Simulation summary

monoclinic PSe<sub>2</sub> (P2<sub>1</sub>, No. 4) / AMSET without the carriers' screening of phonons (r2SCAN's bands fitted to HSE06's, with spin-orbit coupling) / electron mobility at 600 K (AMSET): 21 cm²/Vs / n-type PF_max at 600 K calculated with AMSET: 18.4 μW/(cm K²) / AMSET thermopower at n = 10¹⁹ cm⁻³ and T = 600 K: -441 μV K⁻¹ / maximum n-type thermoelectric figure of merit at 600 K for an assumed κ<sub>L</sub>: 0.70 / AMSET electron mobility along the second-best axis at 600 K: 7 cm²/Vs / polar optical phonon scattering rate of electrons in the pure crystal at 600 K: 95.6 per ps
tetragonal Ag<sub>2</sub>MgGeS<sub>4</sub> (I-4, No. 82) / AMSET without the carriers' screening of phonons (r2SCAN's bands fitted to HSE06's, with spin-orbit coupling) / electron mobility at 600 K (AMSET): 67 cm²/Vs / n-type PF_max at 600 K calculated with AMSET: 4.0 μW/(cm K²) / AMSET thermopower at n = 10¹⁹ cm⁻³ and T = 600 K: -209 μV K⁻¹ / maximum n-type thermoelectric figure of merit at 600 K for an assumed κ<sub>L</sub>: 0.20 / AMSET electron mobility along the second-best axis at 600 K: 65 cm²/Vs / polar optical phonon scattering rate of electrons in the pure crystal at 600 K: 93.1 per ps
orthorhombic AgInTeSe (I2<sub>1</sub>2<sub>1</sub>2<sub>1</sub>, No. 24) / AMSET without the carriers' screening of phonons (r2SCAN's bands fitted to HSE06's, with spin-orbit coupling) / electron mobility at 600 K (AMSET): 369 cm²/Vs / AMSET thermopower at n = 10¹⁹ cm⁻³ and T = 600 K: -125 μV K⁻¹ / AMSET electron mobility along the second-best axis at 600 K: 376 cm²/Vs / polar optical phonon scattering rate of electrons in the pure crystal at 600 K: 39.7 per ps / polar optical phonon (POP) fraction of intrinsic electron scattering at 600 K: 94 % / AMSET n-type conductivity at 600 K for n = 10¹⁹ cm⁻³: 370 S/cm
cubic Hf3N4 (I-43d) / AMSET without the carriers' screening of phonons (r2SCAN's bands fitted to HSE06's, with spin-orbit coupling) / electron mobility at 600 K (AMSET): 46 cm²/Vs / n-type PF_max at 600 K calculated with AMSET: 9.3 μW/(cm K²) / AMSET thermopower at n = 10¹⁹ cm⁻³ and T = 600 K: -281 μV K⁻¹ / maximum n-type thermoelectric figure of merit at 600 K for an assumed κ<sub>L</sub>: 0.35 / AMSET electron mobility along the second-best axis at 600 K: 46 cm²/Vs / polar optical phonon scattering rate of electrons in the pure crystal at 600 K: 89.9 per ps
monoclinic Al<sub>2</sub>Te<sub>2</sub>Se (Cc, No. 9), temperature: 600, bands: hse06, carriers: electrons, doping: 19 / AMSET without the carriers' screening of phonons (r2SCAN's bands fitted to HSE06's, with spin-orbit coupling) / electron mobility at 600 K (AMSET): 17 cm²/Vs / AMSET electron mobility along the second-best axis at 600 K: 14 cm²/Vs / polar optical phonon (POP) fraction of intrinsic electron scattering at 600 K: 88 % / polar optical phonon scattering rate of electrons in the pure crystal at 600 K: 152.2 per ps / electron mobility at n = 10¹⁹ cm⁻³ and 600 K (AMSET): 14 cm²/Vs / AMSET n-type conductivity at 600 K for n = 10¹⁹ cm⁻³: 22 S/cm
monoclinic Cu<sub>2</sub>CdSiSe<sub>2</sub>S<sub>2</sub> (C2, No. 5) / AMSET without the carriers' screening of phonons (r2SCAN's bands fitted to HSE06's, with spin-orbit coupling) / electron mobility at 600 K (AMSET): 118 cm²/Vs / n-type PF_max at 600 K calculated with AMSET: 5.3 μW/(cm K²) / AMSET thermopower at n = 10¹⁹ cm⁻³ and T = 600 K: -187 μV K⁻¹ / maximum n-type thermoelectric figure of merit at 600 K for an assumed κ<sub>L</sub>: 0.26 / AMSET electron mobility along the second-best axis at 600 K: 120 cm²/Vs / polar optical phonon scattering rate of electrons in the pure crystal at 600 K: 68.8 per ps
orthorhombic YScSe<sub>3</sub> (Cmcm, No. 63) / AMSET without the carriers' screening of phonons (r2SCAN's bands fitted to HSE06's, with spin-orbit coupling) / electron mobility at 600 K (AMSET): 16 cm²/Vs / n-type PF_max at 600 K calculated with AMSET: 5.3 μW/(cm K²) / AMSET thermopower at n = 10¹⁹ cm⁻³ and T = 600 K: -318 μV K⁻¹ / maximum n-type thermoelectric figure of merit at 600 K for an assumed κ<sub>L</sub>: 0.24 / AMSET electron mobility along the second-best axis at 600 K: 12 cm²/Vs / polar optical phonon scattering rate of electrons in the pure crystal at 600 K: 189.1 per ps
AgZnGaSe3 (Cm) / AMSET without the carriers' screening of phonons (r2SCAN's bands fitted to HSE06's, with spin-orbit coupling) / electron mobility at 600 K (AMSET): 203 cm²/Vs / n-type PF_max at 600 K calculated with AMSET: 5.1 μW/(cm K²) / AMSET thermopower at n = 10¹⁹ cm⁻³ and T = 600 K: -149 μV K⁻¹ / maximum n-type thermoelectric figure of merit at 600 K for an assumed κ<sub>L</sub>: 0.25 / AMSET electron mobility along the second-best axis at 600 K: 193 cm²/Vs / polar optical phonon scattering rate of electrons in the pure crystal at 600 K: 57.8 per ps
rhombohedral NaBiTe<sub>2</sub> (R-3m, No. 166) / AMSET without the carriers' screening of phonons (r2SCAN's bands fitted to HSE06's, with spin-orbit coupling) / electron mobility at 600 K (AMSET): 40 cm²/Vs / n-type PF_max at 600 K calculated with AMSET: 4.4 μW/(cm K²) / AMSET thermopower at n = 10¹⁹ cm⁻³ and T = 600 K: -245 μV K⁻¹ / maximum n-type thermoelectric figure of merit at 600 K for an assumed κ<sub>L</sub>: 0.22 / AMSET electron mobility along the second-best axis at 600 K: 58 cm²/Vs / polar optical phonon scattering rate of electrons in the pure crystal at 600 K: 168.4 per ps
AgIn2PSe2 (I-4m2) / AMSET without the carriers' screening of phonons (r2SCAN's bands fitted to HSE06's, with spin-orbit coupling) / electron mobility at 600 K (AMSET): 411 cm²/Vs / n-type PF_max at 600 K calculated with AMSET: 6.6 μW/(cm K²) / AMSET thermopower at n = 10¹⁹ cm⁻³ and T = 600 K: -125 μV K⁻¹ / maximum n-type thermoelectric figure of merit at 600 K for an assumed κ<sub>L</sub>: 0.31 / AMSET electron mobility along the second-best axis at 600 K: 432 cm²/Vs / polar optical phonon scattering rate of electrons in the pure crystal at 600 K: 36.4 per ps
Ag2MgSiTe4 (I-42m) / AMSET without the carriers' screening of phonons (r2SCAN's bands fitted to HSE06's, with spin-orbit coupling) / electron mobility at 600 K (AMSET): 123 cm²/Vs / n-type PF_max at 600 K calculated with AMSET: 8.6 μW/(cm K²) / AMSET thermopower at n = 10¹⁹ cm⁻³ and T = 600 K: -240 μV K⁻¹ / maximum n-type thermoelectric figure of merit at 600 K for an assumed κ<sub>L</sub>: 0.38 / AMSET electron mobility along the second-best axis at 600 K: 128 cm²/Vs / polar optical phonon scattering rate of electrons in the pure crystal at 600 K: 47.0 per ps
monoclinic CsAgTe<sub>3</sub> (C2/c, No. 15) / AMSET without the carriers' screening of phonons (r2SCAN's bands fitted to HSE06's, with spin-orbit coupling) / electron mobility at 600 K (AMSET): 93 cm²/Vs / AMSET thermopower at n = 10¹⁹ cm⁻³ and T = 600 K: -223 μV K⁻¹ / AMSET electron mobility along the second-best axis at 600 K: 86 cm²/Vs / polar optical phonon scattering rate of electrons in the pure crystal at 600 K: 65.1 per ps / polar optical phonon (POP) fraction of intrinsic electron scattering at 600 K: 93 % / AMSET n-type conductivity at 600 K for n = 10¹⁹ cm⁻³: 112 S/cm
Rb2HgSnTe4 (I-42m), temperature: 600, bands: hse06, carriers: electrons, doping: 19 / AMSET without the carriers' screening of phonons (r2SCAN's bands fitted to HSE06's, with spin-orbit coupling) / electron mobility at 600 K (AMSET): 29 cm²/Vs / AMSET electron mobility along the second-best axis at 600 K: 28 cm²/Vs / polar optical phonon (POP) fraction of intrinsic electron scattering at 600 K: 98 % / polar optical phonon scattering rate of electrons in the pure crystal at 600 K: 168.6 per ps / electron mobility at n = 10¹⁹ cm⁻³ and 600 K (AMSET): 26 cm²/Vs / AMSET n-type conductivity at 600 K for n = 10¹⁹ cm⁻³: 41 S/cm
wurtz-stannite Ag<sub>2</sub>CdSiS<sub>4</sub> / AMSET without the carriers' screening of phonons (r2SCAN's bands fitted to HSE06's, with spin-orbit coupling) / electron mobility at 600 K (AMSET): 54 cm²/Vs / n-type PF_max at 600 K calculated with AMSET: 3.5 μW/(cm K²) / AMSET thermopower at n = 10¹⁹ cm⁻³ and T = 600 K: -209 μV K⁻¹ / maximum n-type thermoelectric figure of merit at 600 K for an assumed κ<sub>L</sub>: 0.18 / AMSET electron mobility along the second-best axis at 600 K: 56 cm²/Vs / polar optical phonon scattering rate of electrons in the pure crystal at 600 K: 120.0 per ps
orthorhombic ZnSiAsP (I2<sub>1</sub>2<sub>1</sub>2<sub>1</sub>, No. 24) / AMSET without the carriers' screening of phonons (r2SCAN's bands fitted to HSE06's, with spin-orbit coupling) / electron mobility at 600 K (AMSET): 148 cm²/Vs / n-type PF_max at 600 K calculated with AMSET: 38.2 μW/(cm K²) / AMSET thermopower at n = 10¹⁹ cm⁻³ and T = 600 K: -363 μV K⁻¹ / maximum n-type thermoelectric figure of merit at 600 K for an assumed κ<sub>L</sub>: 1.21 / AMSET electron mobility along the second-best axis at 600 K: 149 cm²/Vs / polar optical phonon scattering rate of electrons in the pure crystal at 600 K: 26.1 per ps
monoclinic Cu<sub>2</sub>HgSiTeS<sub>3</sub> (Cm, No. 8) / AMSET without the carriers' screening of phonons (r2SCAN's bands fitted to HSE06's, with spin-orbit coupling) / electron mobility at 600 K (AMSET): 65 cm²/Vs / AMSET thermopower at n = 10¹⁹ cm⁻³ and T = 600 K: -245 μV K⁻¹ / AMSET electron mobility along the second-best axis at 600 K: 69 cm²/Vs / polar optical phonon scattering rate of electrons in the pure crystal at 600 K: 101.1 per ps / polar optical phonon (POP) fraction of intrinsic electron scattering at 600 K: 92 % / best-to-worst-axis S²σ ratio at 600 K from AMSET, at the electron concentration that maximizes the best-axis S²σ: 2.9
cubic Cs<sub>2</sub>NaBiCl<sub>6</sub> (Fm-3m, No. 225) / AMSET without the carriers' screening of phonons (r2SCAN's bands fitted to HSE06's, with spin-orbit coupling) / electron mobility at 600 K (AMSET): 0.0 cm²/Vs / n-type PF_max at 600 K calculated with AMSET: 0.6 μW/(cm K²) / AMSET thermopower at n = 10¹⁹ cm⁻³ and T = 600 K: -463 μV K⁻¹ / maximum n-type thermoelectric figure of merit at 600 K for an assumed κ<sub>L</sub>: 0.03 / AMSET electron mobility along the second-best axis at 600 K: 0.0 cm²/Vs / polar optical phonon scattering rate of electrons in the pure crystal at 600 K: 1416.5 per ps
wurtzite-stannite Cu<sub>2</sub>MgSiSe<sub>4</sub> / AMSET without the carriers' screening of phonons (r2SCAN's bands fitted to HSE06's, with spin-orbit coupling) / electron mobility at 600 K (AMSET): 180 cm²/Vs / n-type PF_max at 600 K calculated with AMSET: 5.8 μW/(cm K²) / AMSET thermopower at n = 10¹⁹ cm⁻³ and T = 600 K: -181 μV K⁻¹ / maximum n-type thermoelectric figure of merit at 600 K for an assumed κ<sub>L</sub>: 0.29 / AMSET electron mobility along the second-best axis at 600 K: 187 cm²/Vs / polar optical phonon scattering rate of electrons in the pure crystal at 600 K: 42.8 per ps
monoclinic Ag<sub>2</sub>HgSiSe<sub>2</sub>S<sub>2</sub> (C2, No. 5) / AMSET without the carriers' screening of phonons (r2SCAN's bands fitted to HSE06's, with spin-orbit coupling) / electron mobility at 600 K (AMSET): 54 cm²/Vs / n-type PF_max at 600 K calculated with AMSET: 3.1 μW/(cm K²) / AMSET thermopower at n = 10¹⁹ cm⁻³ and T = 600 K: -191 μV K⁻¹ / maximum n-type thermoelectric figure of merit at 600 K for an assumed κ<sub>L</sub>: 0.16 / AMSET electron mobility along the second-best axis at 600 K: 59 cm²/Vs / polar optical phonon scattering rate of electrons in the pure crystal at 600 K: 145.9 per ps
aragonite CaCO3 (Pnma) / AMSET without the carriers' screening of phonons (r2SCAN's bands fitted to HSE06's, with spin-orbit coupling) / electron mobility at 600 K (AMSET): 2 cm²/Vs / n-type PF_max at 600 K calculated with AMSET: 1.0 μW/(cm K²) / AMSET thermopower at n = 10¹⁹ cm⁻³ and T = 600 K: -357 μV K⁻¹ / maximum n-type thermoelectric figure of merit at 600 K for an assumed κ<sub>L</sub>: 0.06 / AMSET electron mobility along the second-best axis at 600 K: 2 cm²/Vs / polar optical phonon scattering rate of electrons in the pure crystal at 600 K: 706.2 per ps
ilmenite-type CuVO<sub>3</sub> (R-3, No. 148) / AMSET without the carriers' screening of phonons (r2SCAN's bands fitted to HSE06's, with spin-orbit coupling) / electron mobility at 600 K (AMSET): 2 cm²/Vs / n-type PF_max at 600 K calculated with AMSET: 10.2 μW/(cm K²) / AMSET thermopower at n = 10¹⁹ cm⁻³ and T = 600 K: -597 μV K⁻¹ / maximum n-type thermoelectric figure of merit at 600 K for an assumed κ<sub>L</sub>: 0.53 / AMSET electron mobility along the second-best axis at 600 K: 3 cm²/Vs / polar optical phonon scattering rate of electrons in the pure crystal at 600 K: 214.1 per ps
monoclinic CuCd<sub>2</sub>AlSe<sub>2</sub>S<sub>2</sub> (Cm, No. 8) / AMSET without the carriers' screening of phonons (r2SCAN's bands fitted to HSE06's, with spin-orbit coupling) / electron mobility at 600 K (AMSET): 71 cm²/Vs / n-type PF_max at 600 K calculated with AMSET: 3.6 μW/(cm K²) / AMSET thermopower at n = 10¹⁹ cm⁻³ and T = 600 K: -192 μV K⁻¹ / maximum n-type thermoelectric figure of merit at 600 K for an assumed κ<sub>L</sub>: 0.19 / AMSET electron mobility along the second-best axis at 600 K: 72 cm²/Vs / polar optical phonon scattering rate of electrons in the pure crystal at 600 K: 111.2 per ps
tetragonal Ca<sub>3</sub>SnSe<sub>4</sub> (P4/mmm, No. 123) / AMSET without the carriers' screening of phonons (r2SCAN's bands fitted to HSE06's, with spin-orbit coupling) / electron mobility at 600 K (AMSET): 45 cm²/Vs / n-type PF_max at 600 K calculated with AMSET: 6.2 μW/(cm K²) / AMSET thermopower at n = 10¹⁹ cm⁻³ and T = 600 K: -265 μV K⁻¹ / maximum n-type thermoelectric figure of merit at 600 K for an assumed κ<sub>L</sub>: 0.31 / AMSET electron mobility along the second-best axis at 600 K: 67 cm²/Vs / polar optical phonon scattering rate of electrons in the pure crystal at 600 K: 234.0 per ps
trigonal SrPdTeO<sub>6</sub> (P312, No. 149) / AMSET without the carriers' screening of phonons (r2SCAN's bands fitted to HSE06's, with spin-orbit coupling) / electron mobility at 600 K (AMSET): 1 cm²/Vs / n-type PF_max at 600 K calculated with AMSET: 2.5 μW/(cm K²) / AMSET thermopower at n = 10¹⁹ cm⁻³ and T = 600 K: -548 μV K⁻¹ / maximum n-type thermoelectric figure of merit at 600 K for an assumed κ<sub>L</sub>: 0.14 / AMSET electron mobility along the second-best axis at 600 K: 1 cm²/Vs / polar optical phonon scattering rate of electrons in the pure crystal at 600 K: 675.2 per ps